First-principles data

| crystal | space group | theory | result |
|---|---|---|---|
| hexagonal LiHg3 | P63/mmc | r²SCAN | permittivity at 633 nm (ε1) -18; permittivity at 633 nm (ε2) 29 |
| orthorhombic Ag5Au12Al2 | Immm | r²SCAN | absorption of a small sphere in water (400 to 700 nm) 30 μm²/μm³; absorption of a small sphere in water (700 to 1350 nm) 1.3 μm²/μm³ |
| cubic HfIrPdAl | F-43m | r²SCAN | nearest neighbours (Hf–Ir) 2.75 Å; nearest neighbours (Ir–Al) 2.75 Å; nearest neighbours (Pd–Al) 2.75 Å |
| orthorhombic Cs5AsSe4Cl2 | Amm2 | r2SCAN+rVV10 | hole mass (along b) 2.0 m_e; hole mass (along c) 3.4 m_e; hole mass (along a) 45 m_e |